Calculated properties

GaAl3As4 (P-43m)
functional: HSE06
theoretical E_g^dir: 2.08 eV
theoretical band gap in the presence of spin-orbit coupling: 1.79 eV
theoretical SOC-corrected minimum direct gap: 1.97 eV
measured: Ga0.25Al0.75As (alloy, F-43m): smallest direct gap = 2.42 eV (300 K, Schottky barrier photoresponse), band gap = 2.0 eV (300 K, indirect, Schottky barrier photoresponse)

C18H34Ge4S2 (P-1)
functional: r²SCAN+rVV10
number of electrons in occupied 4s states per Ge atom: 1.1
DOS-weighted average of E − E_VBM over occupied Ge 4s states: -8.83 eV
number of electrons in occupied 4p states per Ge atom: 2.2
DOS-weighted average of E − E_VBM over occupied Ge 4p states: -3.69 eV
number of electrons in occupied 2p states per C atom: 3.4
DOS-weighted average of E − E_VBM over occupied C 2p states: -4.79 eV

FrK3Te2 (Pmc21)
functional: r²SCAN+rVV10
mean Bader atomic volume of francium: 47.1 Å3
mean Bader atomic volume of potassium: 25.3 Å3
mean Bader atomic volume of tellurium: 68.0 Å3

MnCoPt6 (P4/mmm)
functional: r2SCAN
resistivity–mean free path product along the worst axis: 10.6 ×10⁻¹⁶ Ω m²

Au3InSn (P21/m)
functional: r2SCAN
Au 5d contribution to N(E_F) in states per eV per Au atom: 0.084
In 5s contribution to N(E_F) in states per eV per In atom: 0.14
In 5p contribution to N(E_F) in states per eV per In atom: 0.40
Sn 5s contribution to N(E_F) in states per eV per Sn atom: 0.082
Sn 5p contribution to N(E_F) in states per eV per Sn atom: 0.49

CsRb5Br6 (C2/m)
functional: r²SCAN+rVV10
closest Rb–Br contact distance: 3.37 Å
closest Cs–Br contact distance: 3.54 Å

C18H13BrS (P-1)
functional: r²SCAN+rVV10
formation energy from the elements: 0.03 eV per atom

La3ScSb2 (Immm)
functional: r²SCAN+rVV10
interband ε_2 at 0.5 eV: 45
interband ε_2 at 0.75 eV: 28
interband ε_2 at 1 eV: 22
interband ε_2 at 1.25 eV: 18
interband ε_2 at 1.5 eV: 14
interband ε_2 at 2 eV: 9.5

Zr6IrPd5 (Immm)
functional: r2SCAN
ω_p: 4.03 eV
√⟨v_F²⟩: 3.49 ×10⁵ m/s
λ × ρ_0: 11.5 ×10⁻¹⁶ Ω m²
smallest intraband plasma frequency: 3.27 eV
ω_p,max: 4.60 eV
resistivity scaling figure of merit ρλ for the best axis: 8.71 ×10⁻¹⁶ Ω m²

Ni3O2(BO3) (P2/m)
functional: r²SCAN+U
logarithmic volume derivative of the magnetic moment: 0.31
bulk modulus: 191 GPa

Ba2Pt4InSb3 (P-4m2)
functional: r2SCAN
theoretical energy band gap: 0.00 eV

La2Pd2SbP (P-6m2)
functional: r2SCAN
average volume per atom: 23.4 Å^3/atom